DFT results

| formula | space group | case | method | remark | result |
|---|---|---|---|---|---|
| dissociation of TiH⁺ into Ti and H⁺ in the gas phase | - | - | ωB97M-V//ωB97X-D3(BJ) | not checked against measurements; a ground state's spin is unsure | dissociation energy at 0 K 9.22 eV |
| As dangling bond with one As, one Ga and one In back-bond near the Al2O3/As-terminated In0.5Ga0.5As(001) interface | - | 1.4 Å into the In0.5Ga0.5As from interface 2, the lower As-terminated (001) face of In0.5Ga0.5As against Al2O3, total charge 0, reaction: As• + NH3 → As-NH2 + H | RPBE | one path at one site in one model; the bonds that change differ from those named; the released atom ends up bonded, not free; not checked against measurements | IS energy referenced to the separated reactants, neutral dangling bond and gas-phase NH3 -0.01 eV; saddle-point energy relative to the neutral dangling bond and NH3 at infinite separation 0.87 eV |
| Ge-substituted Pd(111) (one host atom replaced in the top layer) | - | - | rev-vdW-DF2 | this method missed its lab check on pure metals | formation energy of substitutional Ge on the Pd site (referenced to the elemental solids) -2.06 eV; seg. energy (ref. like site at depth 4.5 Å, negative favors this site) -0.39 eV |
| La-doped monoclinic ZrO2 (P21/c) with La on 12.5% of cation sites and charge-compensating vacancies on 3.12% of O sites | - | 0 GPa, Zr28La4O62 quasirandom supercell, single configuration | r²SCAN+rVV10 | not checked against measurements | shortest pseudocubic lattice parameter 5.210 angstrom; intermediate pseudocubic lattice constant 5.273 angstrom; longest edge of the pseudocubic cell 5.355 angstrom |
| one Mo atom on free-standing monolayer 1H-MoSe2 with one Mo vacancy | - | - | r²SCAN+rVV10 | not checked against measurements; a trap on the path costs more to leave; leaving the opening costs more | out-of-plane migration barrier through the layer from the landing site 0.02 eV |
| Ag_4 cluster on the clean TaC(100) surface | - | lowest-lying isomer found, unreacted with the support | PBEsol | the same calculation in r2SCAN+rVV10 missed its lab check | energy per atom to break the cluster up completely into isolated adatoms on the surface 0.60 eV; ΔE for detaching one adatom to infinite separation on the surface 1.06 eV; ΔE per atom relative to bulk metal 0.67 eV; average binding energy per atom of the supported cluster, free-atom reference (positive = bound) 2.42 eV; E_frag (2 + 2 atoms, fragments adsorbed) 1.33 eV |
| beta-Si3N4 | P63/m | Ge on Si's site, charge -1, spin 1/2, about Cs symmetry, nucleus: Si with 4 N at 1.65 to 1.74 Å, 3.03 Å from the atom with the most spin, mean of 2 alike | PBEsol on HSE06 geometries | this charge is never the stable one | atomic spin population (Voronoi partitioning) 0.032 electrons |
| alpha-Al2O3 | R-3c | vacancy–silicon defect pair (Vac_Al–Si_Al), +1 charge state, S = 3/2, symmetry close to C3 | PBEsol on HSE06 geometries | the ground state is unsure | sum of Al atomic spin populations -0.01 electrons; sum of O atomic spin populations 3.01 electrons; sum of Si atomic spin populations 0.00 electrons |
| α-GaN | - | nitrogen–aluminum defect pair (N_i–Al_Ga), charge -1, C1 symmetry, local vibrational mode: the 8th highest of 8, in a phonon gap | r2SCAN | - | proportion of the vibrational mode's kinetic energy localised on the aluminum of the defect 0.35; proportion of the vibrational mode's kinetic energy localised on the nitrogen of the defect 0.10; mode KE fraction on one Ga (2.12 Å from defect N) 0.08; normalised kinetic energy distribution (KED) weight of the Ga atom contributing more to the mode out of 2 nearby 0.07; fractional contribution to the mode's kinetic energy from the larger contributor of 2 nitrogen atoms 1.93 Å from the defect's aluminum 0.06; squared amplitude of the normalized mass-weighted eigenvector on one N atom at a distance of 1.49 Å from the defect N 0.05 |
| amorphous InGaZnO4 of low density (4.75 g/cm³) | - | O atom (bonded to 2 In and 2 Zn at 2.01 to 2.18 Å), defect-free, quenched sample 8 | LAK on r²SCAN geometries | such values missed their lab check; a learned potential made the glass | ¹⁷O NMR quadrupolar coupling parameter C_Q 2.29 MHz |
| the reaction CHOH* → COH* + H* on Ir(211) | - | - | optB88-vdW//rev-vdW-DF2 | the same calculation in rev-vdW-DF2 missed its lab check | forward activation barrier from the adsorbed reactant 0.44 eV |
| surface reaction PF(ads) → F(ads) + P(ads) on Co(0001) | - | - | rev-vdW-DF2 | - | breaking F-P bond distance at the TS 2.19 angstrom; imaginary frequency of the transition state (magnitude, rigid slab) 191 cm^-1; net Bader charge of the adsorbate at the transition state -0.54 e; zero-point energy correction to the forward activation energy -0.04 eV |
| bare Ru(10-10) following oxygen adsorption, 13.1 × 10¹⁴ cm⁻² O added | - | removal of one surface atom as RuO4(g), simulation cell with a 0.92 nm² cross-section parallel to the surface | r²SCAN+rVV10 | not checked against measurements; an upper bound; r2SCAN+rVV10's magnetism here may be an artefact | E_removal (easiest site found, any ligands from the surface) 6.67 eV |
| HF-induced Si–O bond scission in Si(CH3)2(OH)–OSiH3 (low-k OSG cluster model) in water | - | 3 additional explicit H₂O, etchant at 1 mol L⁻¹, alternative pathway (associative) rather than the lowest found | ωB97M-V/C-PCM//B3LYP-D4 | this method missed its lab check | Gibbs free energy barrier at 25 °C (largest rise from the reactants or any preceding minimum) 92.8 kJ/mol |
| gas-phase reaction La(tBu)3 → La(tBu)2 + tBu | - | - | PBE0-D3(BJ) | - | reactant La-C distance to the leaving group 2.463 angstrom; sum of Wiberg-Mayer bond orders to the leaving ligand 0.72; relaxed force constant of the bond that breaks 126 N/m; QTAIM charge of the leaving ligand in the reactant -0.59 e; D_e to unrelaxed fragments 263 kJ/mol |
| the gas-phase reaction [Ti(NHMe)4]2 → 2 Ti(NHMe)4 | - | - | a collision-limit estimate on r²SCAN-D4//PBE0-D3(BJ) | not checked against measurements | log10 of an upper bound on the high-pressure rate constant in s⁻¹ at 200 °C 12.1 |
| a free-standing (110) film of 8 cation layers cut from polar orthorhombic (Pca21) Hf0.5Zr0.5O2 | - | polar axis c, Hf and Zr in alternate planes, at +3% biaxial strain, bare | LDA on r²SCAN+rVV10 geometries | not checked against measurements | specific surface energy (mean of both faces, relative to the equally strained crystal) 1.63 J/m²; E_rel (ref. bulk m-phase, P21/c, at zero strain) 663.5 meV per cation; bulk energy change from the unstrained monoclinic (P21/c) phase to the parent crystal at the slab's strain 165.7 meV per cation; magnitude of the vacuum potential step across the slab 0.00 eV |
| electron-impact cracking of GeF2Cl gas to GeFCl⁺ + F + 2e⁻ | - | - | ωB97M-V//ωB97X-D3(BJ) | not checked against measurements | thermochemical threshold E_th(0 K) 13.69 eV |
| B3-type Ga0.75Sc0.25N with La at 8.33% cation-site occupancy | - | 0 GPa, Ga32Sc12La4N48 quasirandom supercell, single configuration | HSE06 on r²SCAN+rVV10 geometries | not checked against measurements | E − E_wz 64.9 meV per formula unit |
| an isolated pair of neutral Ca and Ni atoms | - | lowest electronic state found, spin-unrestricted | scalar-relativistic r²SCAN | - | ⟨S²⟩ at 1.8 Å 0.00; ⟨S²⟩ at 2 Å 0.00 |
| Pd2Nb | Immm | - | PBEsol | - | unit-cell parameter a 2.8038 angstrom; unit cell dimension b 3.911 angstrom; c lattice constant 8.3478 angstrom |
| gaseous GaMe(NH2)⁻ | - | singlet, anion of: amido(methyl)gallium | ωB97X-D3(BJ) | - | Hirshfeld atomic charge of Ga -0.23 e; sum of Hirshfeld atomic charges over the CH3 ligand -0.40 e; sum of Hirshfeld atomic charges in the amido ligand -0.37 e |
| clean Cu(111) | - | ordered monolayer of the amine C10H6F17N (R-NH2 → RNH2*, R = 1H,1H,2H,2H-perfluorodecyl), grafting density 3.64 molecules/nm², 2 per simulation cell | optB88-vdW on rev-vdW-DF2 geometries | not checked against measurements; noisy by about 0.05 eV | substrate workfunction (WF) before SAM deposition 5.06 eV |
| Mg-Si co-doped wurtzite GaN with 16.7% Mg and 16.7% Si on the cation sites | - | (0001)-oriented film at 0% biaxial strain, single Ga32Mg8Si8N48 special quasirandom structure, monodomain | LDA | not checked against measurements | piezoelectric coefficient e33 0.97 C m⁻²; piezoelectric coefficient e31 -0.49 C m⁻²; piezoelectric coefficient e15 -0.33 C m⁻²; clamped-film piezoelectric coefficient e31,f -0.76 C m⁻² |